PBEsol on rescaled r²SCAN geometries predicts that chlorine trapped by the tantalum vacancy in hexagonal TaSi2 in P6222, no. 180 (chlorine with 5 Si and 1 Ta in its coordination shell) (remark: not checked against measurements) has a vacancy trapping energy of interstitial chlorine neglecting zero-point energy (positive when trapping is favorable) of 4.25 eV and an Eb(Cl–vacancy) for interstitial Cl (positive = bound, incl. r²SCAN ZPE) of 4.25 eV.
rev-vdW-DF2 gives the band of the O-H stretch of hydrogen-bonded OH bonded to Si (one mode per cell) at the reacting site after the step O-Hf(C5H5)(OH)2* + H2O → O-Hf(OH)3* + CpH (earlier: HfCp(NMe2)3 binds at O-H and loses NMe2 as HNMe2, then H2O replaces the grafted group's NMe2 with OH, releasing HNMe2 (twice)) on α-cristobalite SiO2(101) with 4.9 single silanols per nm² (1.6 nm² cell) (remark: such values missed their lab check in r2SCAN+rVV10; the product may have lower forms) a band position (harmonic approximation) of 3020 cm-1.
r2SCAN gives B on Ga's site next to a vacancy of Ga in wurtzite GaN in P63mc (charge 0, C1 symmetry, local vibrational mode: the highest of 6) (remark: the ground state's spin is unsure) a harmonic wavenumber ν̃ of 803 cm-1, a harmonic LVM frequency for ¹⁰B instead of ¹¹B at the defect B site of 824 cm-1 and a harmonic vibrational frequency with one ¹⁴N atom 1.59 Å from the defect's B replaced by ¹⁵N of 798 cm-1.
HSE06 gives Au_Mg in rutile MgF2 in P42/mnm, no. 136 (remark: a further charge may be stable; the carriers may be the host's own; a charge may not be stable) a highest stable charge state of 2 e.
r2SCAN gives the Pt_Si–Sb_Si complex in diamond cubic Si in Fd-3m, no. 227 (total magnetic moment 0 μB for q = +1 and 1 μB for q = 0) (remark: the carrier changes its orbital on the way; such barriers missed their lab check, and real ones can be far lower) a Marcus electron-capture barrier, q = +1 of 0.21 eV and an Eb (Marcus), hole capture, q = 0 of 0.19 eV.
DD-RSH-CAM gives Zr_Al in cubic Ga3AlP4 in P-43m, no. 215 (chemically ordered alloy) (remark: less sure for a partly filled d or f shell; this method missed its lab check) a trap level Et − Ev (+1/0) of 1.53 eV, a trap depth Ec − Et (+1/0) of 0.85 eV, a trap level Et − Ev (0/-1) of 2.18 eV and a trap depth Ec − Et (0/-1) of 0.19 eV.
ωB97X-D3(BJ) gives the homogeneous gas-phase protolytic reaction between In(CH3O)2F and CH3OH producing In(CH3O)3 and HF a newly formed In–O bond distance in product 1 of 1.97 angstrom, a Mayer bond index for the In-O bond formed in the first product of 0.96, a partial atomic charge (Hirshfeld) on In in product 1 of 0.81 e, a newly formed H–F bond distance in product 2 of 0.93 angstrom and a H-F Mayer BO (bond formed, product 2) of 0.97.
RPBE on rescaled r²SCAN geometries predicts that an isolated [2-1-10] wire in vacuum, 1.2 nm in diameter, of trigonal Pd2Al3 in P-3m1, no. 164 (longitudinal transport at 300 K, one 30-atom Al18Pd12 unit per period) (remark: not checked against measurements) has a G_ball of 6.68 G₀, a ballistic electrical conductance divided by cross-section area of 0.445 ×10¹⁵ S/m², a specific ballistic conductance (G/A) divided by its bulk value of 0.816 and a fraction of bulk conductivity at the same constant scattering time of 0.469.
HSE06 predicts that Mn_Ti in tetragonal SrTiO3 in I4/mcm, no. 140 (charge 0, spin 3/2, about C1 symmetry, nucleus: Sr with 12 O at 2.67 to 2.88 Å, 3.34 Å from the atom with the most spin, mean of 6 alike) (remark: some of the distortion may be the host's own; its structure isn't quite that of the measured centre; the isotropic part lacks core polarization) has a smallest-magnitude principal value of the ⁸⁷Sr hyperfine tensor of -0.26 MHz, a strontium-87 hyperfine tensor eigenvalue with the middle absolute value of -0.27 MHz and a strontium-87 hyperfine tensor eigenvalue with the largest absolute value of -0.54 MHz.
r²SCAN+rVV10//rev-vdW-DF2 predicts that CHOH adsorbed on F-precovered Mo(321) with 10.8 F atoms per nm² (periodic surface cell of 1.11 square nanometres) (remark: the same calculation in rev-vdW-DF2 missed its lab check on clean surfaces) has a formation energy referenced to gas-phase CH4, H2O and H2 of 2.10 eV and a change in adsorption energy relative to the clean surface (positive = weaker binding) of 1.07 eV.
r2SCAN gives substitutional N on the O site in amorphous Ga-Zn-O (Ga:Zn = 1:1) (charge -1, as a nitride ion, with N bonded to Ga at 1.81 Å, Ga at 1.83 Å, Ga at 1.83 Å) (remark: a learned potential made the glass) a highest harmonic vibrational frequency of the defect atoms (host fixed) of 858 cm-1 and an AIM charge q(N) of that atom of -1.66 e.
optB88-vdW//rev-vdW-DF2 predicts that Cu(P(CH3)3)(acac) adsorbed on Al-terminated θ-CuAl2(001) precovered with 8.2 O per nm² (1.83 nm² cell, acac: acetylacetonate) (remark: the same calculation in rev-vdW-DF2 missed its lab check on clean surfaces; the surface itself rearranges; the layer rearranges into a lower form than its reference; it may split as it lands; the search may have missed a lower arrangement of the layer) has an energy of adsorption (negative = exothermic) of -3.85 eV.
ωB97M-V/SMD//B3LYP-D4 gives hydrolytic cleavage of the silicon–oxygen bond of the SiO2 model compound SiF3-OSiH3 by H3O⁺ in aqueous acid (explicit solvation by 6 further H2O, 1 mol dm⁻³ etchant, by an associative mechanism) (remark: this method missed its lab check; rough, as its top isn't a saddle; probably too high, as the hydronium must stay beside the bond) a ΔG‡ component at 25 °C from the electronic energy in vacuum of 11.6 kJ mol⁻¹, an implicit solvation term in ΔG‡ (25 °C) of -27.1 kJ mol⁻¹, a zero-point energy contribution to the Gibbs free energy of activation at 25 °C of 3.7 kJ mol⁻¹, a finite-temperature enthalpy correction to the Gibbs free energy barrier (without ZPVE) at 25 °C of -0.5 kJ mol⁻¹ and a ΔG‡ − ΔH‡ at 25 °C (entropic term, −TΔS‡) of 54.9 kJ mol⁻¹.
r2SCAN predicts that an In atom (bonded to 6 O; to 5 O without the defect; 3.77 Å from the defect) at an O vacancy holding one H (charge -1; as H on metal; the missing O was bonded to 2 In and 2 Zn; nearest metals Zn at 1.7 Å, In at 2.2 Å, Zn at 2.3 Å, In at 2.6 Å and Zn at 3.7 Å) in amorphous 3:1:1 indium-gallium-zinc oxide (remark: not checked against measurements; a learned potential made the glass; it may ionize in a larger cell; metals trap two of the electrons, and in HSE06 such forms are almost never as stable as charge +1; without the cell's charged background, about 0.2 eV higher per unit of positive charge; with the core hole its sign may differ) has an initial-state In 1s binding energy relative to the average for indium in the defect-free film of 0.07 eV and an initial-state In 1s core-level shift (CLS) from the same atom's binding energy in the pristine structure of 0.10 eV.
optB88-vdW//rev-vdW-DF2 gives loss of one H atom from adsorbed AlH(CH2CHCH2) to the surface, forming Al(CH2CHCH2)* and H*, on Al-terminated Ni2Al3(10-11) (remark: the same calculation in rev-vdW-DF2 missed its lab check) an intrinsic activation energy of the surface step, from the adsorbed reactant of 0.38 eV.
rev-vdW-DF2 + harmonic transition-state theory gives outward hopping of atomic N at the Cu(100) facet (5.1 N/nm² adlayer (3/cell), weakest-bound atom, 2.15–4.3 Å deep → subsurface ≤ 2.15 Å deep, most stable site of each range, rest on the surface) (remark: not checked against measurements) a log₁₀[k(200 °C)/s⁻¹] of 2.8, a log₁₀[k(300 °C)/s⁻¹] of 4.6 and a log₁₀[k(400 °C)/s⁻¹] of 5.9.